palladium dichloride (C2/m, #12), temperature: 300, bands: hse06, carriers: holes, doping: 19; strained cells' stresses (r²SCAN+rVV10); longitudinal modulus, as AMSET was given it 33 GPa
Li2Zn2Se3 (R-3m, #166), temperature: 300, bands: hse06, carriers: holes, doping: 19; strained cells' stresses (r²SCAN+rVV10); longitudinal modulus, as AMSET was given it 63 GPa
AcAl2H (P3m1, #156), temperature: 300, bands: hse06, carriers: holes, doping: 19; strained cells' stresses (r²SCAN); longitudinal modulus, as AMSET was given it 130 GPa
zinc gallium oxide spinel, temperature: 300, bands: hse06, carriers: holes, doping: 19; strained cells' stresses (r²SCAN); longitudinal modulus, as AMSET was given it 314 GPa
Cs3Ag3Sb2 (R-3m, #166), temperature: 600, carriers: holes, doping: 19; strained cells' stresses (r²SCAN+rVV10); longitudinal modulus, as AMSET was given it 30 GPa
Li4AgCl5 (I4/mmm, #139), temperature: 300, carriers: electrons, doping: 19; strained cells' stresses (r²SCAN+rVV10); longitudinal modulus, as AMSET was given it 65 GPa